Formula & Symmetry & Case & Functional & Remark & Result \\
\hline
Nb2WSeS5 & Cm, monoclinic & - & r2SCAN+rVV10 & - & exfoliation energy 23.9 meV/Å²; E_exf 75 meV atom⁻¹; exfoliation energy relative to a lower-energy bulk stacking 24.1 meV/Å²; monolayer density of states at the Fermi level 0.58 per eV per atom; work function difference ΔΦ between the two faces of the monolayer 0.13 eV \\
ScTiN2 & R-3m, rhombohedral & - & r2SCAN meta-GGA & - & shortest Ti–N distance 2.14 Å; shortest Sc–N distance 2.22 Å \\
Sn3GeO8 & Immm, orthorhombic & substitutional dysprosium impurity at the tin site, at (0, 0, 0), Wyckoff 2a & r2SCAN with HSE06 band edges & further charges may be stable & number of unpaired non-4f electrons (q = 0) 1; number of unpaired non-4f electrons (q = -1) 0.00 \\
InAlP2 & P-4m2, tetragonal & substitutional chromium impurity at the indium site & r2SCAN with HSE06 band edges & - & E(1+/0) - E_VBM 0.51 eV; donor ionization energy (1+/0) 1.76 eV; acceptor ionization energy (0/1-) 1.27 eV; E_CBM - E(0/1-) 1.00 eV; E(1-/2-) - E_VBM 2.11 eV; E_CBM - E(1-/2-) 0.16 eV \\